Computed values

LAK + Boltzmann transport predicts that CsCl-structure NiAl(100) (Al-terminated) with one Ni_ads per cell (simulation cell covering 131 Å² of surface) (remark: the same calculation in r2SCAN missed its lab check on pure metals) has a non-specularity 1 − p of electron scattering (0 if specular) of 0.233, a surface-scattering contribution to the resistivity–thickness product per surface, thick-film limit of 2.63 μΩ cm nm, a σ$_d$ (diffuse scattering, per defect) of 27.8 Å² and a defect contribution to resistivity times film thickness, relative to the clean surface and normalized to 1 defect/nm² of 3.14 μΩ cm nm.
PBE0-D3(BJ)/SMD//B3LYP-D4 gives the reaction of OH⁻ with GeH(GeH$_3$)$_2$-H (a germanium cluster model) in water that breaks the Ge–H bond (no further explicit waters, etchant at 1 mol/L, direct path with no adduct) (remark: this method missed its lab check; rough, as its top isn't a saddle; with so few waters the separated reactants lie too high, so the etchant seems too reactive; ωB97M-V's barriers for Ge and SiGe are far above those from measured etch rates) a Gibbs free energy barrier at 25 °C (largest rise from the reactants or any preceding minimum) of 82.9 kJ/mol and a log10 k (Eyring, per bond, k in s⁻¹, 25 °C, 1 M etchant) of -1.7.
CCSD(T)//ωB97X-D3(BJ) predicts that the splitting of a free BiOCl molecule into neutral BiO and Cl fragments (remark: not checked against measurements) has a bond dissociation energy at 0 K of 2.82 eV.
transition-state theory on RPBE//r2SCAN+rVV10 predicts that the etch step (*O)Si(OH)3 + H3PO4(g) → *OH + Si(OH)3(OPO(OH)2)(g) (H3PO4 breaking the last Si-O back bond; once the site has reacted with 2 H2O) on single-silanol-terminated (101) surface of α-cristobalite SiO$_2$ with a hydroxyl density of 4.9 nm⁻² (periodic slab with a lateral area of 1.63 nm²) (remark: r2SCAN+rVV10 missed its lab check on barriers) has a log₁₀ of the barrier-crossing rate (s⁻¹ per free site) from the gas phase at 250 °C and 1 Torr of -17.6, a log₁₀ of the barrier-crossing rate (s⁻¹ per free site) from the gas phase at 600 °C and 1 Torr of -10.9, a decadic logarithm of the barrier-crossing rate constant in s⁻¹ from the adsorbed state at 25 °C of -23.7, a decadic logarithm of the barrier-crossing rate constant in s⁻¹ from the adsorbed state at 250 °C of -8.4 and a decadic logarithm of the barrier-crossing rate constant in s⁻¹ from the adsorbed state at 600 °C of -0.2.
RPBE at r2SCAN's lattice predicts that P on In's site in zinc-blende InP in F-43m (charge +2, Td symmetry) (remark: further local modes may be missing) has a mean P–P distance (defect P to 4 neighbours, 64-site cell, 1 k-point) of 2.265 Å.
r²SCAN predicts that polar orthorhombic Hf$_{0.5}$Zr$_{0.5}$O$_2$ with Si substituting for 6.25% of the cations ((111) thin film, -1% epitaxial strain, one Hf$_{15}$Zr$_{15}$Si$_2$O$_{64}$ SQS supercell, lowest unconstrained path found for ferroelectric switching of 32 f.u.) (remark: not checked against measurements; the path passes a structure below both polar states) has a ferroelectric switching barrier of 4.4 meV per formula unit.
rev-vdW-DF2 gives the reaction MoH2(Cp)* → MoH2* + (Cp)* on Mo(321) (remark: this method puts whole depositions too far uphill) an energy change of the surface reaction, each species adsorbed on its own of -0.15 eV.
HISS gives oxygen interstitial (O_i) in a-In-Ga-Zn-O with In:Ga:Zn = 1:2:1 (at a site where it rests at charge 0 as a peroxide ion, with O bonded to Zn at 2.00 Å, Zn at 2.03 Å, Zn at 2.14 Å, and O bonded to Ga at 2.03 Å, Fermi level at the conduction band minimum, against ½O2) (remark: a learned potential made the glass; not checked against measurements, and a related check on crystals missed; a single hole may be bound too weakly; one site in one model) an E^f (q = -1) of 0.03 eV.